## CoCrS2Br2 [P2_1/m], 2D sheet, 1 layer
HSE03 results
ionization energy: 6.74 eV

## Gd2OS2 [P21/c], (110) surface, 10.6 Å film
HSE06 results
ionization energy: 5.24 eV

## PbI2 [P3m1], sheet, 3 layers
LDA results
ionization energy: 6.40 eV

## In4GaAs4Sb [I-4m2], (100) surface, 4.3 Å film
HSE06 results
ionization energy: 5.11 eV

## PtTe2 [P6_3mc], 2D sheet, 1 layer
HISS+SOC results
ionization energy: 4.72 eV

## BaBi2F12 [P-1], 2D sheet, 1 layer
r²SCAN+D3(BJ) results
ionization energy: 11.09 eV

## CsAc2F7 (1 0 0) [Cmmm], 3.9 Å film
HSE06 results
ionization energy: 8.93 eV

## AuO (1 1 0) [P2_1/c], 14.0 Å film
HSE06 results
ionization energy: 6.82 eV

## CaYO2Cl [C2/m], (010) surface, 5.9 Å film
PBEsol results
ionization energy: 5.06 eV

## HfTiSe4 (1 1 0) [Imma], 10.3 Å film
HISS results
ionization energy: 6.31 eV

## ZnNbF6 (11-20) [R-3], 10.5 Å film
LDA results
ionization energy: 4.39 eV

## Ba2ZnBi2 [Cmc21], (100) surface, 9.7 Å film
HISS results
ionization energy: 3.78 eV

## ScIn2AlN4 (1 0 0) [I-4], 12.0 Å film
r2SCAN results
ionization energy: 5.36 eV

## Al2V2O7 (0 0 1) [C2/c], 4.8 Å film
r²SCAN+D3(BJ)-ATM results
ionization energy: 5.26 eV

## K2CdGeSe4 (1 0 0) [I-4], 3.8 Å film
r2SCAN results
ionization energy: 5.40 eV

## CoCl3, 2D sheet
HISS results
ionization energy: 8.93 eV